With HSE06, we obtain for NaRbO2 [Imm2] a ρ of 2.976 g/cm3, an average nearest-neighbor distance of 2.008 Å, a lattice parameter a of 3.779 Å, a lattice parameter b of 6.088 Å, a unit-cell parameter c of 6.813 Å and a Na-site bond length averaged over the 6 nearest neighbours of 2.594 Å.

With r²SCAN, we obtain for Cu3AsSe4 [P-43m] a ρ of 5.628 g/cm3, an average nearest-neighbor distance of 2.394 Å, a lattice parameter a of 5.556 Å and an average distance between Se and its 4 nearest neighbours of 2.407 Å. In experiments on Cu3AsSe4 (I-42m), the density is 5.61 g/cm³.

With r²SCAN, we obtain for Zn3S2Se [Cmc21] a ρ of 4.560 g/cm3, an average nearest-neighbor distance of 2.355 Å, a lattice parameter a of 11.61 Å, a lattice parameter b of 6.700 Å, a unit-cell parameter c of 6.351 Å and a Zn-site bond length averaged over the 4 nearest neighbours of 2.375 Å.

With GGA-PBEsol, we obtain for EuIrCuZn [R3m] a ρ of 10.31 g/cm3, an average nearest-neighbor distance of 2.575 Å, a lattice parameter a of 4.270 Å, a unit-cell parameter c of 14.48 Å and a Eu-site bond length averaged over the 14 nearest neighbours of 3.242 Å.

Calculations on IrPd3Al4 [P4/mmm] with r²SCAN yield a ρ of 9.182 g/cm3, an average nearest-neighbor distance of 2.626 Å, a lattice parameter a of 2.975 Å, a unit-cell parameter c of 12.65 Å and a mean distance between the Al site and its first-shell neighbors of 2.741 Å.

Calculations on ZnZr3 [P63/mmc] with r²SCAN yield a ρ of 6.842 g/cm3, an average nearest-neighbor distance of 2.986 Å, a lattice parameter a of 6.141 Å, a unit-cell parameter c of 5.039 Å and a Zn-site bond length averaged over the 12 nearest neighbours of 3.059 Å.

Calculations on Sc3Ag2Al [P-3m1] with r²SCAN yield a ρ of 5.271 g/cm3, an average nearest-neighbor distance of 2.891 Å, a lattice parameter a of 4.812 Å, a unit-cell parameter c of 5.930 Å and a Sc-site bond length averaged over the 14 nearest neighbours of 3.153 Å.

Calculations on Y2NiZn [P4/mmm] with r²SCAN yield a ρ of 6.024 g/cm3, an average nearest-neighbor distance of 2.973 Å, a lattice parameter a of 3.454 Å, a unit-cell parameter c of 6.975 Å and a Ni-site bond length averaged over the 8 nearest neighbours of 2.945 Å.

Calculations on CdInAsS [R3m] with r²SCAN yield a ρ of 5.127 g/cm3, an average nearest-neighbor distance of 2.573 Å, a lattice parameter a of 4.252 Å, a unit-cell parameter c of 20.74 Å and an As-site bond length averaged over the 4 nearest neighbours of 2.608 Å.

With r²SCAN, we obtain for GaVO4 [Cmcm] a ρ of 4.435 g/cm3, an average nearest-neighbor distance of 1.752 Å, a lattice parameter a of 5.586 Å, a lattice parameter b of 8.202 Å, a unit-cell parameter c of 6.036 Å and an average distance between Ga and its 6 nearest neighbours of 1.989 Å.

Calculations on Cd3In2GaAs3S3 [Cm] with r²SCAN yield a ρ of 5.110 g/cm3, an average nearest-neighbor distance of 2.490 Å, a lattice parameter a of 7.245 Å, a lattice parameter b of 12.56 Å, a unit-cell parameter c of 7.253 Å and a conventional unit-cell parameter β of 109.4 deg.

Calculations on BaAgZn2 [Fm-3m] with r²SCAN yield a ρ of 6.460 g/cm3, an average nearest-neighbor distance of 3.154 Å, a lattice parameter a of 7.285 Å and an Ag-site bond length averaged over the 8 nearest neighbours of 3.154 Å.

With HSE06, we obtain for K2ZnPbO4 [P2/m] a ρ of 6.044 g/cm3, an average nearest-neighbor distance of 2.273 Å, a lattice parameter a of 5.593 Å, a lattice parameter b of 3.348 Å, a unit-cell parameter c of 6.350 Å and a conventional unit-cell parameter β of 106.6 deg.

Calculations on MnZn3Se4 [P-42m] with r²SCAN yield a ρ of 5.038 g/cm3, an average nearest-neighbor distance of 2.469 Å, a lattice parameter a of 5.718 Å, a unit-cell parameter c of 5.715 Å and a Zn-site bond length averaged over the 4 nearest neighbours of 2.462 Å.

Calculations on LiTaF6 [C2/m] with r²SCAN yield a ρ of 4.453 g/cm3, an average nearest-neighbor distance of 1.918 Å, a lattice parameter a of 9.298 Å, a lattice parameter b of 5.530 Å, a unit-cell parameter c of 5.356 Å and a conventional unit-cell parameter β of 125.2 deg.

Calculations on Ta3NbCr8 [P-4m2] with r²SCAN yield a ρ of 10.64 g/cm3, an average nearest-neighbor distance of 2.574 Å, a lattice parameter a of 4.875 Å, a unit-cell parameter c of 6.908 Å, an average distance between Ta and its 16 nearest neighbours of 2.891 Å and an average distance between Nb and its 16 nearest neighbours of 2.894 Å.

Calculations on GaAl3 [C2/m] with r²SCAN yield a ρ of 3.869 g/cm3, an average nearest-neighbor distance of 2.807 Å, a lattice parameter b of 2.896 Å, a unit-cell parameter c of 4.815 Å, a conventional unit-cell parameter β of 100.9 deg and a Ga-site bond length averaged over the 12 nearest neighbours of 2.841 Å.

Calculations on Nb3WNi2Al6 [R3m] with r²SCAN yield a ρ of 7.083 g/cm3, an average nearest-neighbor distance of 2.555 Å, a lattice parameter a of 5.081 Å, a unit-cell parameter c of 23.34 Å, an average distance between W and its 16 nearest neighbours of 2.941 Å and an average distance between Nb and its 16 nearest neighbours of 2.954 Å.

With r²SCAN+D3(BJ), we obtain for MoWSe3Te [P3m1] a ρ of 8.242 g/cm3, an average nearest-neighbor distance of 2.562 Å, a lattice parameter a of 3.354 Å, a unit-cell parameter c of 13.33 Å and a Mo-site bond length averaged over the 6 nearest neighbours of 2.612 Å.

With r²SCAN, we obtain for K2AlGaS4 [C2] a ρ of 2.332 g/cm3, an average nearest-neighbor distance of 2.504 Å, a lattice parameter a of 7.961 Å, a lattice parameter b of 10.64 Å, a unit-cell parameter c of 5.891 Å and a conventional unit-cell parameter β of 120.1 deg.

With GGA-PBEsol, we obtain for HfRhPtMg [I-4m2] a ρ of 12.92 g/cm3, an average nearest-neighbor distance of 2.768 Å, a lattice parameter a of 4.284 Å, a unit-cell parameter c of 7.016 Å and a Mg-site bond length averaged over the 12 nearest neighbours of 2.855 Å.

Calculations on MnSi2 [P4/mmm] with r²SCAN yield a ρ of 4.805 g/cm3, an average nearest-neighbor distance of 2.363 Å, a lattice parameter a of 2.739 Å, a unit-cell parameter c of 5.119 Å and a Mn-site bond length averaged over the 8 nearest neighbours of 2.379 Å. Experimentally, MnSi2 (tetragonal) has a density of 5.24 g/cm³.

With rVV10, we obtain for W3SSe5 [P3m1] a ρ of 8.648 g/cm3, an average nearest-neighbor distance of 2.559 Å, a lattice parameter a of 3.340 Å, a unit-cell parameter c of 19.45 Å and a W-site bond length averaged over the 6 nearest neighbours of 2.568 Å.

Calculations on HfSi2GeO8 [Cmmm] with r²SCAN yield a ρ of 6.449 g/cm3, an average nearest-neighbor distance of 1.823 Å, a lattice parameter a of 6.151 Å, a lattice parameter b of 6.337 Å, a unit-cell parameter c of 5.751 Å and a Si-site bond length averaged over the 6 nearest neighbours of 1.819 Å.

Calculations on NbWMoO9 [P3m1] with r²SCAN yield a ρ of 4.964 g/cm3, an average nearest-neighbor distance of 1.813 Å, a lattice parameter a of 5.450 Å and a unit-cell parameter c of 6.719 Å.

With r²SCAN+D3(BJ), we obtain for GaAsSiS [P3m1] a ρ of 3.819 g/cm3, an average nearest-neighbor distance of 2.352 Å, a lattice parameter a of 3.640 Å, a unit-cell parameter c of 7.760 Å and a S-site bond length averaged over the 3 nearest neighbours of 2.340 Å.

Calculations on Heusler Co2MnGa [Fm-3m] (-0.8% uniaxial strain along [110]) with r²SCAN yield a ρ of 8.839 g/cm3, an average nearest-neighbor distance of 2.449 Å, a minimum first-shell distance around Ga of 2.449 Å, a first-shell Ga bond distance (max.) of 2.461 Å and a ⟨ε⊥⟩ of 0.217 %.

With r²SCAN, we obtain for Ba2Mg2CuAg [Imma] a ρ of 4.403 g/cm3, an average nearest-neighbor distance of 3.007 Å, a lattice parameter a of 6.422 Å, a lattice parameter b of 6.442 Å, a unit-cell parameter c of 18.04 Å and an average distance between Cu and its 4 nearest neighbours of 2.756 Å.

Calculations on FeIn2 [Fmmm] with GGA-PBEsol (remark: not the ground state) yield a ρ of 8.511 g/cm3, an average nearest-neighbor distance of 2.703 Å, a lattice parameter a of 5.342 Å, a lattice parameter b of 9.123 Å, a unit-cell parameter c of 9.142 Å and an In-site bond length averaged over the 15 nearest neighbours of 3.180 Å.

With GGA-PBEsol, we obtain for Mg4PAsI2 [P2/m] a ρ of 3.981 g/cm3, an average nearest-neighbor distance of 2.746 Å, a lattice parameter a of 6.966 Å, a lattice parameter b of 4.024 Å, a unit-cell parameter c of 7.184 Å and a conventional unit-cell parameter β of 108.8 deg.

Calculations on FrAu3SeS [Cm] with GGA-PBEsol yield a ρ of 8.574 g/cm3, an average nearest-neighbor distance of 2.581 Å, an average distance between Se and its 3 nearest neighbours of 2.436 Å and an average distance between S and its 3 nearest neighbours of 2.324 Å.

Calculations on Li4OI2 [I4/mmm] with GGA-PBEsol yield a ρ of 3.951 g/cm3, an average nearest-neighbor distance of 2.206 Å, a lattice parameter a of 4.061 Å, a unit-cell parameter c of 15.17 Å and a mean distance between the Li site and its first-shell neighbors of 1.973 Å.